Relaxed structures from a DFT study of these cases:
- HfCl4 adsorbed on a full inhibitor layer of pyridine (bound by pyridine → C5H4N* + ½ H2; 4.2 per nm²) on bare Pt(111)
- the reaction HfCl4 → HfCl3* + Cl* at a full inhibitor layer of pyridine (bound by pyridine → C5H4N* + ½ H2; 4.2 per nm²) on bare Pt(111)
- HfCl4 adsorbed on a full inhibitor layer of pyridine (bound by pyridine → C5H4N* + ½ H2; 4.2 per nm²), less one molecule per cell, on bare Pt(111)
- the reaction HfCl4 → HfCl3* + Cl* at a full inhibitor layer of pyridine (bound by pyridine → C5H4N* + ½ H2; 4.2 per nm²), less one molecule per cell, on bare Pt(111)

They can include metastable forms and reference structures, such as a clean host or a free molecule. Learned potentials proposed many of the starting structures, and made any amorphous part.

A slab (C30H24N6Pt100), relaxed in r2SCAN+rVV10 with the first 50 atoms held:
160
Lattice="13.878 0 0 -6.939 12.0187 0 0 0 25" pbc="T T F"
Pt 0 1.602 6
Pt 2.776 1.602 6
Pt 5.551 1.602 6
Pt 8.327 1.602 6
Pt 11.102 1.602 6
Pt -1.388 4.006 6
Pt 1.388 4.006 6
Pt 4.163 4.006 6
Pt 6.939 4.006 6
Pt 9.715 4.006 6
Pt -2.776 6.41 6
Pt 0 6.41 6
Pt 2.776 6.41 6
Pt 5.551 6.41 6
Pt 8.327 6.41 6
Pt -4.163 8.814 6
Pt -1.388 8.814 6
Pt 1.388 8.814 6
Pt 4.163 8.814 6
Pt 6.939 8.814 6
Pt -5.551 11.217 6
Pt -2.776 11.217 6
Pt 0 11.217 6
Pt 2.776 11.217 6
Pt 5.551 11.217 6
Pt 1.388 0.801 8.266
Pt 4.163 0.801 8.266
Pt 6.939 0.801 8.266
Pt 9.715 0.801 8.266
Pt 12.49 0.801 8.266
Pt 0 3.205 8.266
Pt 2.776 3.205 8.266
Pt 5.551 3.205 8.266
Pt 8.327 3.205 8.266
Pt 11.102 3.205 8.266
Pt -1.388 5.609 8.266
Pt 1.388 5.609 8.266
Pt 4.163 5.609 8.266
Pt 6.939 5.609 8.266
Pt 9.715 5.609 8.266
Pt -2.776 8.012 8.266
Pt 0 8.012 8.266
Pt 2.776 8.012 8.266
Pt 5.551 8.012 8.266
Pt 8.327 8.012 8.266
Pt -4.163 10.416 8.266
Pt -1.388 10.416 8.266
Pt 1.388 10.416 8.266
Pt 4.163 10.416 8.266
Pt 6.939 10.416 8.266
Pt 1.4 2.401 10.495
Pt 4.187 2.42 10.518
Pt 9.718 2.377 10.528
Pt 12.468 2.374 10.55
Pt -2.761 4.799 10.485
Pt 0.027 4.83 10.508
Pt 2.82 4.82 10.518
Pt 8.324 4.791 10.495
Pt -4.144 7.245 10.528
Pt -1.353 7.186 10.501
Pt 1.443 7.214 10.517
Pt 6.937 7.18 10.512
Pt -5.526 9.619 10.504
Pt -2.77 9.637 10.483
Pt 0.047 9.596 10.5
Pt 5.545 9.603 10.516
Pt -1.401 12.005 10.524
Pt 1.403 12.004 10.505
Pt 6.914 11.997 10.54
Pt 2.803 0.053 10.589
Pt 6.97 2.409 10.564
Pt 5.538 4.794 10.572
Pt 4.229 7.235 10.636
Pt 4.161 11.984 10.555
Pt 2.78 9.597 10.672
Pt 1.383 4.031 12.74
Pt 9.772 4.016 12.743
Pt 8.412 6.397 12.749
Pt -1.369 8.778 12.673
Pt 7.014 8.793 12.729
Pt 5.574 1.54 12.779
Pt 0.086 1.628 12.8
Pt 11.252 1.684 12.841
Pt 6.978 3.905 12.848
Pt -1.323 4.032 12.793
Pt -2.736 6.366 12.788
Pt 2.836 6.391 12.782
Pt -5.534 11.205 12.773
Pt -0.022 11.174 12.754
Pt 2.809 1.528 12.883
Pt 8.311 1.552 12.878
Pt 4.157 3.985 12.915
Pt 0.026 6.397 12.89
Pt -4.121 8.755 12.863
Pt 1.45 8.805 12.943
Pt 2.723 11.24 12.922
Pt 5.637 11.224 12.862
Pt 5.636 6.398 12.99
Pt 4.232 8.818 13.022
Pt -2.746 11.158 12.951
C 9.366 0.572 14.483
N 10.496 1.336 14.685
C 3.601 3.473 14.734
C 6.452 5.888 14.719
C 0.227 7.013 14.737
N 2.984 2.269 14.777
N 6.899 4.608 14.754
N 0.874 8.198 14.821
N -3.743 9.327 14.789
C 4.589 9.518 14.815
C -3.025 10.475 14.769
N 5.321 10.658 14.801
H 0.71 11.758 15.486
C 8.56 0.31 15.629
H 13.257 0.146 15.78
H 2.008 0.783 15.813
H 7.724 3.009 15.75
H -0.759 5.456 15.823
H 9.264 7.766 15.81
C 2.489 1.749 15.907
C 10.821 1.869 15.863
H 11.708 2.492 15.87
C 7.394 4.035 15.855
C 3.726 4.205 15.921
H 4.196 5.179 15.89
C -0.25 6.408 15.904
C 6.587 6.66 15.883
H 6.304 7.702 15.854
C -4.043 8.681 15.921
H 1.566 9.779 15.944
C 5.728 11.267 15.92
C 1.041 8.834 15.987
C -2.571 11.009 15.98
H -1.992 11.925 15.962
H 3.642 8.06 16.065
C 4.219 8.976 16.051
C 8.914 0.822 16.86
C 10.057 1.622 16.991
C 7.483 4.745 17.038
C 7.089 6.083 17.038
C 2.6 2.434 17.102
C 3.225 3.68 17.101
C -0.079 7.052 17.118
C -3.622 9.178 17.141
C 0.569 8.286 17.165
C 4.612 9.605 17.222
C -2.874 10.355 17.164
C 5.386 10.762 17.162
H 8.287 0.623 17.724
H 10.35 2.048 17.941
H 7.879 4.264 17.922
H 7.181 6.68 17.939
H 2.196 2.002 18.009
H 3.314 4.247 18.022
H -0.454 6.598 18.029
H -3.868 8.645 18.05
H 0.712 8.821 18.095
H -2.524 10.76 18.108
H 5.711 11.276 18.057
H 4.325 9.188 18.181

A slab (C30Cl4H24HfN6Pt100), relaxed in r2SCAN+rVV10 with the first 50 atoms held:
165
Lattice="13.878 0 0 -6.939 12.0187 0 0 0 27.5" pbc="T T F"
Pt 0 1.602 6
Pt 2.776 1.602 6
Pt 5.551 1.602 6
Pt 8.327 1.602 6
Pt 11.102 1.602 6
Pt -1.388 4.006 6
Pt 1.388 4.006 6
Pt 4.163 4.006 6
Pt 6.939 4.006 6
Pt 9.715 4.006 6
Pt -2.776 6.41 6
Pt 0 6.41 6
Pt 2.776 6.41 6
Pt 5.551 6.41 6
Pt 8.327 6.41 6
Pt -4.163 8.814 6
Pt -1.388 8.814 6
Pt 1.388 8.814 6
Pt 4.163 8.814 6
Pt 6.939 8.814 6
Pt -5.551 11.217 6
Pt -2.776 11.217 6
Pt 0 11.217 6
Pt 2.776 11.217 6
Pt 5.551 11.217 6
Pt 1.388 0.801 8.266
Pt 4.163 0.801 8.266
Pt 6.939 0.801 8.266
Pt 9.715 0.801 8.266
Pt 12.49 0.801 8.266
Pt 0 3.205 8.266
Pt 2.776 3.205 8.266
Pt 5.551 3.205 8.266
Pt 8.327 3.205 8.266
Pt 11.102 3.205 8.266
Pt -1.388 5.609 8.266
Pt 1.388 5.609 8.266
Pt 4.163 5.609 8.266
Pt 6.939 5.609 8.266
Pt 9.715 5.609 8.266
Pt -2.776 8.012 8.266
Pt 0 8.012 8.266
Pt 2.776 8.012 8.266
Pt 5.551 8.012 8.266
Pt 8.327 8.012 8.266
Pt -4.163 10.416 8.266
Pt -1.388 10.416 8.266
Pt 1.388 10.416 8.266
Pt 4.163 10.416 8.266
Pt 6.939 10.416 8.266
Pt 1.4 2.395 10.478
Pt 4.186 2.421 10.52
Pt 12.465 2.358 10.54
Pt -2.768 4.798 10.487
Pt 0.034 4.828 10.483
Pt 2.827 4.832 10.505
Pt 8.32 4.789 10.493
Pt -4.132 7.245 10.509
Pt -1.377 7.173 10.549
Pt 1.443 7.222 10.509
Pt 6.931 7.197 10.49
Pt -5.519 9.627 10.503
Pt -2.759 9.649 10.495
Pt 0.048 9.594 10.503
Pt 5.537 9.612 10.514
Pt -1.399 12.002 10.538
Pt 1.402 12.012 10.503
Pt 4.154 11.988 10.55
Pt 6.918 11.986 10.541
Pt 2.812 0.06 10.611
Pt 6.959 2.403 10.569
Pt 9.711 2.406 10.567
Pt 5.541 4.799 10.561
Pt 4.23 7.248 10.63
Pt 2.776 9.604 10.681
Pt -1.266 4.005 12.731
Pt 1.417 4.033 12.706
Pt 8.372 6.439 12.673
Pt -1.333 8.819 12.703
Pt 7.017 8.818 12.726
Pt 5.554 1.54 12.803
Pt 0.099 1.622 12.786
Pt 6.96 3.901 12.841
Pt 9.766 3.951 12.77
Pt -2.649 6.4 12.816
Pt 2.868 6.405 12.774
Pt -4.104 8.771 12.82
Pt -5.528 11.218 12.79
Pt -0.019 11.18 12.77
Pt 8.281 1.536 12.89
Pt 2.8 1.558 12.897
Pt 11.271 1.66 12.853
Pt 4.187 3.999 12.901
Pt 0.087 6.405 12.867
Pt 2.728 11.243 12.917
Pt 5.639 11.226 12.867
Pt 5.645 6.412 12.987
Pt 1.458 8.813 12.968
Pt 4.247 8.826 13.037
Pt -2.74 11.183 13.015
C 9.388 0.527 14.5
N 10.485 1.334 14.687
C 3.581 3.563 14.723
N 6.892 4.603 14.744
C 6.479 5.891 14.711
C 0.446 6.882 14.733
N 2.854 2.424 14.757
Cl 10.325 5.28 14.814
N 0.991 8.112 14.848
N -3.748 9.279 14.75
C 4.64 9.514 14.833
C -3.277 10.515 14.784
N 5.313 10.687 14.81
H 0.764 11.654 15.517
C 8.583 0.257 15.64
H 1.534 1.178 15.707
H 7.649 2.974 15.749
H 13.144 0.248 15.774
C 10.766 1.928 15.85
C 2.148 2.059 15.834
H 11.616 2.6 15.848
H -0.222 5.129 15.762
H 6.396 7.713 15.83
C 7.353 4.011 15.851
C 3.693 4.325 15.892
H 4.274 5.237 15.873
C 0.212 6.114 15.873
C 6.641 6.662 15.868
H 9.261 7.709 15.851
C -4.393 8.766 15.892
C 5.669 11.337 15.923
C 1.273 8.647 16.04
H 1.676 9.651 16.037
C -3.424 11.221 16.03
H 3.814 7.996 16.097
C 4.322 8.951 16.072
H 4.023 0.148 16.155
C -5.187 9.688 16.64
C -4.672 10.973 16.725
C 8.897 0.824 16.859
C 9.997 1.683 16.973
C 2.216 2.787 17.005
C 3.021 3.924 17.034
C 7.455 4.72 17.033
C 7.119 6.071 17.027
C 0.542 6.641 17.112
C 1.067 7.925 17.202
H 7.814 9.385 17.2
C 4.664 9.62 17.238
C 5.344 10.833 17.169
H -5.141 11.733 17.338
H 8.269 0.615 17.719
Hf -3.022 9.56 17.779
H 10.253 2.16 17.91
H 1.647 2.471 17.87
H 7.831 4.229 17.92
H 3.098 4.516 17.939
H 7.244 6.666 17.926
Cl -0.886 10.568 17.918
H 0.362 6.062 18.01
Cl -2.591 7.269 18.113
H 5.625 11.379 18.06
H 1.288 8.383 18.156
H 4.406 9.193 18.201
Cl -4.028 10.177 19.814
